Computed values

When Ni3Bi in I4/mmm is calculated with OFR2, the density of states within about 0.2 eV of the Fermi energy is 0.876 states/eV per atom and the average Fermi velocity is 3.322 10⁵ m/s.

We ran rev-vdW-DF2 on SnTi₂ZrS₈ in #3 and found that its average volume per atom is 20.9 A^3/atom.

We ran HSE on Mn6S4SeTe in Cm (+1% uniaxial strain along [001]) (remark: not the ground state) and found that its magnetic moment is 2.50 Bohr magnetons per atom.

When ordered NiSe₁.₅S₀.₅ in #12 (ordering with C2/m symmetry, 42% of pairs unlike) is calculated with r2SCAN+D3(BJ), the formation energy per atom is -0.35 eV per atom.

We ran rev-vdW-DF2 on titanium(IV) selenide in #166 and found that its formation energy per atom is -1.14 eV per atom.

We ran GGA-PBEsol on distrontium stannate in #138 ((001) in-plane biaxial strain of +3.6%) and found that its m_h* (harmonic average over directions) is 6.034 m0, its strain energy is 18.73 meV per atom and its direction-averaged in-plane stress σ_ip (positive for tension) is 5.485 GPa.

When Mg₂CdSSe₂ in #44 is calculated with MACE-MPA-0 (machine-learned potential), the polycrystalline shear modulus in the Voigt-Reuss-Hill approximation is 16.52 GPa, the VRH-averaged elastic modulus E is 44.41 GPa, the ν_H is 0.344, the polycrystalline longitudinal sound velocity is 4.380 km/s, the speed of sound (shear waves, polycrystal) is 2.135 km/s and the Debye temperature from elastic wave velocities is 238.6 K.

When NbV₂TiO₈ in #10 (pressurized to 7.5 GPa) is calculated with r²SCAN, the theoretical bandgap is 0.00 eV.

When In₄YLa₃ in #123 is calculated with r²SCAN, the density of states within about 0.2 eV of the Fermi energy is 0.471 states/eV per atom.

We ran HISS+SOC on Zn₃AuSr₄ in #25 and found that its theoretical bandgap is 0.00 eV.

When WAs2 in Cmc21 (-1% uniaxial strain along [001]) is calculated with GGA-PBEsol, the average volume per atom is 16.7 A^3/atom.

When RuMoNb₂ in #225 is calculated with SOGGA11, the ν_H is 0.321, the polycrystalline longitudinal sound velocity is 5.807 km/s, the speed of sound (shear waves, polycrystal) is 2.982 km/s and the Debye temperature from elastic wave velocities is 394.3 K.